DFT results

r2SCAN+rVV10 predicts that a single Ta atom adsorbed on bare Ge(100) in the p(2×2) asymmetric-dimer reconstruction (remark: it lies within the top layers, so is no ordinary adatom; may depend on the cell and k-mesh) has a distance to the nearest Ge atom (at its lowest site) of 2.52 Å, a height above the clean surface's outermost atom (at its lowest site) of -0.33 Å, a Bader charge (at its lowest site) of 1.08 e and a magnitude of its Hirshfeld spin moment (at its lowest site) of 0.00 μB.